DFT results

crystal & space group & case & method & remark & result \\
\hline
HfZrO4 & Pc & Rh on Hf's site, net spin 0 μB at charge -1 and 1 μB at charge -2 & DD-r2SCAN + one-dimensional multiphonon theory with HSE06 coupling & a lower electronic state was found; from an extrapolated curve; depends on where the coupling is taken; such values missed their lab check badly, and real capture can be far faster & direct multiphonon capture cross-section at 300 K (electron capture at charge -1) 2.1e-18 cm² \\
amorphous phase of In-Ga-Zn-O with 2:3:1 cation stoichiometry & - & O atom (bonded to 2 In and 1 Ga; 2.83 Å from the defect) at an O vacancy holding one H (charge +1; as H on metal; the missing O was bonded to 1 In, 2 Ga and 1 Zn; nearest metals Ga at 2.0 Å, Zn at 2.1 Å, In at 2.3 Å, Ga at 2.4 Å and Ga at 3.4 Å) & r2SCAN & not checked against measurements; a learned potential made the glass; includes a lasting rearrangement of the glass; without the cell's charged background, about 0.2 eV higher per unit of positive charge; with the core hole its sign may differ & initial-state O 1s binding-energy shift (relative to its element's mean in the defect-free film) -0.27 eV; initial-state O 1s binding-energy shift (relative to the same atom without the defect) 0.18 eV \\
diamond cubic Si & Fd-3m & nearest-neighbor Zn_Si–Te_Si pair, charge +1, spin 1/2, about Cs symmetry, nucleus: Si with 3 Si at 2.32 to 2.36 Å and 1 Zn at 2.39 Å, with the most spin, mean of 2 alike & r2SCAN on HSE06 geometries & probably depends on the cell's size; the isotropic part lacks core polarization & isotropic ²⁹Si hyperfine coupling a -38.5 MHz; axial ²⁹Si hyperfine coupling b (A∥ = a + 2b) -15.3 MHz \\
a-GaZnO (Ga:Zn = 1:2) & - & O atom (bonded to 2 Ga and 2 Zn; 2.75 Å from the defect) at an O vacancy (charge 0; the missing O was bonded to 1 Ga and 2 Zn; nearest metals Ga at 1.5 Å, Zn at 1.5 Å, Zn at 1.9 Å, Ga at 3.0 Å and Zn at 3.3 Å) & r2SCAN & not checked against measurements; a learned potential made the glass; with the core hole its sign may differ & initial-state O 1s binding-energy shift (relative to its element's mean in the defect-free film) 0.69 eV; initial-state O 1s binding-energy shift (relative to the same atom without the defect) -0.12 eV \\
adsorbed S atom on RhAl(110) with mixed Al–Rh termination & - & 1.3 S atoms/nm², most stable site & r2SCAN+rVV10 on rescaled rev-vdW-DF2 geometries & the same calculation in rev-vdW-DF2 missed its lab check on pure metals & adsorption energy (S taken from gaseous H2S minus H2, negative if exothermic) -1.56 eV \\
polar o-HfO₂ with 6.25% of the cations replaced by Lu and 1.56% of the O sites left vacant as compensation & - & (111) film at 0% biaxial strain, one quasi-random Hf30Lu2O63 cell & r2SCAN+rVV10 & not checked against measurements & lattice constant a 5.234 Å; lattice constant b 5.029 Å; lattice constant c 5.074 Å \\
a-InZnO (In:Zn = 2:1) & - & In atom (with a share of the trapped electrons; neighbours O at 2.12, 2.19, 2.23 and 2.30 Å; nearest metal In at 2.84 Å; 4.78 Å from the defect) at an O vacancy holding one H (charge -1; as H on metal; the missing O was bonded to 4 In; nearest metals In at 2.0 Å, In at 2.2 Å, In at 2.3 Å, In at 2.6 Å and Zn at 3.5 Å) & LAK on r2SCAN geometries & such values missed their lab check, which had only other elements; a learned potential made the glass; it may ionize in a larger cell; metals trap two of the electrons, and in HSE06 such forms are almost never as stable as charge +1 & quadrupole coupling C_Q of ¹¹⁵In -227 MHz; field-gradient asymmetry η 0.08 \\
C & Fd-3m & Tc_C center, charge 0, spin 1/2, about D2d symmetry, nucleus: C with 4 C at 1.52 to 1.54 Å, 5.06 Å from the atom with the most spin, mean of 4 alike & HSE06 & - & isotropic ¹³C hyperfine coupling a 1.92 MHz; axial ¹³C hyperfine coupling b (A∥ = a + 2b) 0.22 MHz; net spin on the atom (in its Voronoi cell) 0.001 electrons; net p spin on the atom (in its PAW sphere) 0.001 electrons \\